CHGNet 0.3.0 (machine-learned potential) predicts that tetragonal Ba₂YFe₃O₈ (P4/mmm) ((100) in-plane biaxial strain of -0.75%) has a mean atomic volume of 13.5 Å3/atom.
rVV10 predicts that C26H12Se8 (P-1) (on the lattice of C26H12S8) has a directionally averaged hole effective mass (harmonic mean) of 0.794 mₑ.
r2SCAN meta-GGA gives tetragonal Co₃NiCu₂ (P4mm) a magnetic moment per atom of 1.03 μB/atom.
r2SCAN meta-GGA gives UPdAu4 (F-43m) a mean atomic volume of 19.0 Å3/atom.
r2SCAN meta-GGA predicts that InGeO3 (P-31m) has a mean atomic volume of 14.7 Å3/atom.
DFT (PBEsol) predicts that PbZrO3 (Pbam) (+3% biaxial strain in the (001) plane, other dimensions held) has an average electron effective mass of 0.38 mₑ.
r2SCAN meta-GGA gives tetragonal Sr₄Zn (I4/mmm) ((100) in-plane biaxial strain of -1.2%) a c-axis length of 26.98 Å, a ρ of 3.159 g cm⁻³, a mean NN distance of 3.629 Å, a minimum distance from Zn to its nearest neighbors of 3.384 Å, a distance from Zn to its farthest first-shell neighbor of 3.384 Å and an out-of-plane strain normal to (100) of 0.293 %.
r2SCAN meta-GGA gives rhombohedral SrMnO₃ (R3̄c) (spin polarization neglected) a DOS near E_F (about ±0.2 eV) of 1.143 states/eV per atom.
HSE06 hybrid DFT gives monoclinic ZrHfSe₂Te₂ (P2/m) (remark: doubtful: it includes the strain energy of another functional's geometry) an E_f of -1.28 eV per atom.
MS0 predicts that rhombohedral BaZrPI (R3m) has a mean atomic volume of 29.6 Å3/atom.
MACE-MPA-0 (machine-learned potential) predicts that tetragonal FeIr₂Zn (P4/mmm) (remark: not the ground state) has an E_f of -0.08 eV per atom.
r2SCAN meta-GGA predicts that VTiTaB3 (Imm2) has a ρ of 7.748 g cm⁻³, a mean NN distance of 2.203 Å, a lattice parameter a of 3.162 Å, a length of lattice vector b of 4.478 Å, a c-axis length of 9.450 Å and a B-site bond length averaged over the 6 nearest neighbours of 2.235 Å.